Calculations on Mo2SiO4 (space group Fddd) with r2SCAN+U yield a bulk modulus of 123 GPa.

With DFT (r2SCAN), we obtain for BaMg2Cl6 (barium magnesium chloride) (space group P-31m, No. 162) a bulk modulus of 33 GPa.

With r2SCAN+rVV10, we obtain for MgGe8Te2 (space group P-3m1, No. 164) a bulk modulus of 61 GPa.

With r2SCAN+rVV10, we obtain for Lu2Zr5O13 (lutetium zirconium oxide) (space group I-4m2, No. 119) a bulk modulus of 187 GPa.

With r2SCAN+U, we obtain for gamma′-V2O5 (space group Pnma) a bulk modulus of 30 GPa. As measured, V2O5 (Pmmn) has a bulk modulus of 50 GPa.

Calculations on Ta9Sn2C6 (space group Cm) (no spin) with DFT (r2SCAN) yield a bulk modulus of 207 GPa.

Calculations on intermetallic Hf3ZrTi5 (space group P-62m, No. 189) with DFT (r2SCAN) yield a bulk modulus of 102 GPa.

With DFT (r2SCAN), we obtain for Na7AgSi4O12 (space group P1) a bulk modulus of 72 GPa.

Calculations on SrFeO4 (strontium ferrate(VI)) (space group P21/c, No. 14) with DFT (r2SCAN) yield a bulk modulus of 62 GPa.

With r2SCAN+rVV10, we obtain for RbTaNb2O8 (rubidium tantalum niobium oxide) (space group P1, No. 1) a bulk modulus of 143 GPa.

Calculations on cubic dysprosium oxide with DFT (r2SCAN) yield a bulk modulus of 156 GPa. When it is measured, the bulk modulus is 150 GPa (293 K).

Calculations on intermetallic Rh5Pt2 (space group R-3m, No. 166) with DFT (r2SCAN) yield a bulk modulus of 279 GPa.

Calculations on Mo3SbSe5 (space group Cm) with r2SCAN+rVV10 yield a bulk modulus of 58 GPa.

With r2SCAN+rVV10, we obtain for α-NaFeO2-type SrHfN2 (space group R-3m, No. 166) a bulk modulus of 172 GPa.

Calculations on Fe2O3 (ferric oxide) (space group Cmcm, No. 63) with DFT (r2SCAN) yield a bulk modulus of 79 GPa. Experimentally, Fe2O3 (hematite, R-3c) has a bulk modulus of 206.6 GPa (298 K, adiabatic).

With r2SCAN+D4, we obtain for BiSb2As (space group R3m, No. 160) a bulk modulus of 39 GPa.